First-principles data

With LDA, we obtain for Ge5Se7 [C2/m] (+3% uniaxial deformation along [100], cell otherwise fixed) (remark: doubtful) a density of states within about 0.4 eV of the Fermi level of 0.329 states/eV per atom. With r²SCAN, we obtain for HfRhP [Pnma] a density of states within about 0.4 eV of the Fermi level of 0.190 states/eV per atom. Calculations on gallium [R-3m] ((0001) in-plane biaxial strain of -2.25%) with LDA yield a density of states within about 0.4 eV of the Fermi level of 0.255 states/eV per atom. Calculations on MnFe2Al4 [R-3m] (at 5 GPa) with TASK yield a density of states within about 0.4 eV of the Fermi level of 0.530 states/eV per atom and a largest spin moment on one atom of 3.633 μB. With r²SCAN+rVV10, we obtain for MnRh2In4 [P4/mmm] a density of states within about 0.4 eV of the Fermi level of 0.427 states/eV per atom and a largest spin moment on one atom of 3.921 μB. Calculations on NbW2Mo8 [C2/m] ((010) in-plane biaxial strain of -0.8%) with PBEsol yield a density of states within about 0.4 eV of the Fermi level of 0.546 states/eV per atom, an energy relative to the unstrained cell of 3.490 meV/atom and a mean in-plane stress, positive in tension of -4.472 GPa. With PBEsol, we obtain for TiMoAl6 [Cmme] (under an applied pressure of 8 GPa) a density of states within about 0.4 eV of the Fermi level of 0.288 states/eV per atom. With r²SCAN, we obtain for Pb2Si6C7Ge [R3m] a density of states within about 0.4 eV of the Fermi level of 0.102 states/eV per atom.